First-principles data

When an isolated neutral Br–Mo atom pair (lowest electronic state found, unrestricted calculation) is calculated with scalar-relativistic Hartree-Fock (remark: unlike r2SCAN's), the net number of unpaired electrons at 0.6 Å is 3, the net number of unpaired electrons at 0.7 Å is 3, the net number of unpaired electrons at 1.1 Å is 3, the net number of unpaired electrons at 1.2 Å is 3, the net number of unpaired electrons at 1.3 Å is 5 and the net number of unpaired electrons at 1.4 Å is 5.

When ZrAl (Cmcm) is calculated with RPBE + defect scattering theory (remark: not checked against measurements), the Δρ0 per at.% excess Zr, Zr_Al antisite-compensated, dilute limit is 40.0 micro-ohm cm and the Δρ0 per at.% excess Al, Al_Zr antisite-compensated, dilute limit is 38.0 micro-ohm cm.

We ran ωB97X-D3(BJ) on gaseous ZrCp(NMe2)3⁺ (doublet, cation of: (cyclopentadienyl)tris(dimethylamido)zirconium) and found that its net atomic charge of zirconium in the Hirshfeld scheme is 0.59 e, its net Hirshfeld charge on the C₅H₅ ligand is 0.11 e, its lowest Hirshfeld group charge among the N(CH3)2 ligands is -0.06 e, its maximum dimethylamido ligand charge (Hirshfeld) is 0.36 e, its Hirshfeld spin density on Zr is -0.01 and its Hirshfeld α − β electron population of the cyclopentadienyl ligand is 0.05.

When a free-standing (001) slab of monoclinic (P21/c) Hf₀.₅Zr₀.₅O₂ with 8 cation layers (alternating Hf/Zr planes, optimized in-plane lattice constants, areas from the as-cut cell, no adsorbates) is calculated with r2SCAN+rVV10 (remark: not checked against measurements), the avg. O bond length (O CN = 2, lower-E_vac side) is 2.01 Å, the avg. O Bader charge (bound to 2 cations, lower-E_vac face) is -1.26 e, the avg. O bond length (O CN = 3, lower-E_vac side) is 2.07 Å, the avg. O Bader charge (bound to 3 cations, lower-E_vac face) is -1.30 e, the avg. O bond length (O CN = 4, lower-E_vac side) is 2.23 Å and the avg. O Bader charge (bound to 4 cations, lower-E_vac face) is -1.37 e.

When the reaction Si-O + H2O → Si-OH + H-O of one molecule with one Si-O bond in amorphous Y2Si2O7 (at one 1.57 Å bond picked for a low transition state, with the attacked Si bonded to 4 O, and the leaving O to 1 Si and 1 Y at an angle of 139° to the bond) is calculated with r2SCAN on r2SCAN+rVV10 geometries (remark: barely checked against measurements; a learned potential made the glass; other bonds change too; probably about 0.2 eV too low, to judge by coupled cluster on molecules; the search is unsure in glasses with a metal; the highest of 2 saddles; includes the molecule's move from another atom, where it may react more easily; the attacked bond doesn't fully break; a higher saddle may lie on the way), the ΔE‡ relative to the molecule's lowest minimum beside the bond is 1.05 eV.

When a complex of boron incorporated on the magnesium sublattice and a hydrogen interstitial (B_Mg–Hᵢ) in B1 magnesia (charge +2, Cs symmetry, local vibrational mode: the highest of 7, mainly a stretch of O-H) is calculated with DFT (r2SCAN), the harmonic vibrational frequency is 3552 cm^-1, the harmonic vibrational frequency of the deuterated defect (H → D) is 2585 cm^-1 and the harmonic vibrational frequency with ¹⁸O substituted for ¹⁶O at an O site 0.97 Å from the defect H atom is 3540 cm^-1.

When a Zn atom (bonded to 4 O and 1 H; to 4 O without the defect; 1.68 Å from the defect) at interstitial H (charge -1; as H on metal; nearest metals Zn at 1.7 Å, Zn at 1.7 Å, Ga at 2.5 Å, Zn at 3.0 Å and Ga at 3.2 Å) in amorphous multicomponent oxide with In, Ga and Zn cations in a mole ratio of 1:1:2 is calculated with DFT (r2SCAN) (remark: not checked against measurements; a learned potential made the glass; usually not the lowest form at this charge; without the cell's charged background, about 0.2 eV higher per unit of positive charge; with the core hole its sign may differ), the Zn 1s BE shift (initial state only) vs. mean Zn BE of the defect-free film is 0.25 eV and the initial-state Zn 1s core-level shift (CLS) from the same atom's binding energy in the pristine structure is 0.13 eV.

We ran DFT (r2SCAN) on diffusion of interstitial hydrogen in molybdenum (Im3̄m) (path: the lowest for long-range travel) (remark: the same calculation in PBEsol missed its lab check) and found that its minimum eigenvalue of ΔPij = Pij(saddle) − ⟨Pij(ground state)⟩, averaged over orientations, P being the elastic dipole tensor (positive for expansion) is -2.4 eV, its second-largest eigenvalue of the migration dipole tensor P_sad − ⟨Pgs⟩, ground state averaged over its orientations, positive sign for dilation is 0.0 eV and its max. principal value of the migration dipole tensor, transition state minus orientational average of the ground state (> 0 for expansion) is 2.8 eV.

When C on O's site in wurtzite ZnO (P63mc) (charge 0, spin 1, about C1 symmetry, nucleus: O with 4 Zn at 1.97 to 1.98 Å, 3.19 Å from the atom with the most spin) is calculated with hybrid DFT (HSE06), the smallest-magnitude principal value of the ¹⁷O hyperfine tensor is -5.38 MHz, the ¹⁷O principal hyperfine coupling constant (middle by magnitude) is -5.48 MHz, the largest-magnitude principal value of the ¹⁷O hyperfine tensor is -16.5 MHz and the core-polarisation term of the isotropic ¹⁷O HFCC is 2.96 MHz.

When the reaction Hf(NMe2)4 → HfC8H24N4(H)* (in which the surface's O-H bond parts, with what it took from the surface in brackets; Hf(NMe2)4 = tetrakis(dimethylamido)hafnium) at a full inhibitor layer of pyrrole (bound by pyrrole + OH* → C4H4N* + H2O; 3.3 per nm²), less one molecule per cell, on non-crystalline HfO₂ with 6.7 surface OH groups per square nanometer (1.19 nm² supercell) is calculated with rev-vdW-DF2//r2SCAN+rVV10 (remark: not checked against measurements; from a constrained structure, not a true saddle; one patch of a glass that a learned potential made), the ΔE‡ relative to the separated reactants is -1.29 eV and the ETS(inhibited) − ETS(uninhibited), each at its best site is 0.59 eV.

We ran r2SCAN with semicore states on an O atom (bonded to 1 In, 1 Ga and 2 Zn at 1.88 to 2.44 Å) in amorphous form of InGaZnO₄ (no defects, quench #7) (remark: such values missed their lab check; a learned potential made the glass; the sign means little, as η is near 1) and found that its ¹⁷O QCC (C_Q) is -2.14 MHz.

When aqueous-phase [Si(C₆H₅O₃)(OH)₃] (tetrahedral, singlet, ligand bound by 1 phenolic O; ligand, in any protonation state: maltolate) is calculated with ωB97M-V/SMD//B3LYP-D4 with no outer waters, the orbital energy of the HOMO is -9.013 eV, the lowest unoccupied molecular orbital (LUMO) energy (state may be diffuse) is 0.557 eV, the implicit-solvent free energy of solvation is -66.6 kJ mol⁻¹ and the dipole moment μ is 10.47 D.

When an ordered monolayer of the alkene C14H28 (Si-H* + R-CH=CH2 → Si-CH2CH2R*, R = dodecyl) on H-terminated Si(111) (one H per surface Si atom) (molecular coverage 3.13 nm⁻², 2 per periodic cell) is calculated with BEEF-vdW on rev-vdW-DF2 geometries (remark: this kind of calculation missed its lab check; such changes were mostly too negative), the surface-dipole contribution to the work function change on coating (vacuum-level step, no band bending) is -0.67 eV.

When the CH₃CHNCH₃/Ru(101̄1) adsorption system is calculated with detailed balance with unit sticking on RPBE//rev-vdW-DF2 (remark: the same calculation in rev-vdW-DF2 missed its lab check on binding energies), the log10 of the rate constant for desorption in s⁻¹ at 200 °C is 10.0, the log10 of the rate constant for desorption in s⁻¹ at 300 °C is 11.5 and the log10 of the rate constant for desorption in s⁻¹ at 400 °C is 12.5.

When the 96 O atoms in amorphous In-Ga-Zn oxide (In:Ga:Zn = 1:3:2) (defect-free, quenched sample 2) is calculated with r2SCAN with semicore states (remark: such values missed their lab check; a learned potential made the glass), the avg. ¹⁷O QCC magnitude (C_Q, all sites) is 4.28 MHz, the mean absolute ¹⁷O C_Q of the 67 OM3 sites (M = metal) is 4.94 MHz and the mean absolute ¹⁷O C_Q of the 29 OM4 sites (M = metal) is 2.77 MHz.

We ran scalar-relativistic PBE0 on an isolated neutral Mo–Re atom pair (lowest state found, classical two-body scattering using the repulsive portion of V(R), COM collision energy) (remark: not checked against measurements) and found that its elastic momentum-transfer cross section Qm at 100 eV is 4.67 Å², its elastic momentum-transfer cross section Qm at 300 eV is 3.21 Å², its elastic momentum-transfer cross section Qm at 1000 eV is 1.93 Å² and its elastic momentum-transfer cross section Qm at 3000 eV is 1.08 Å².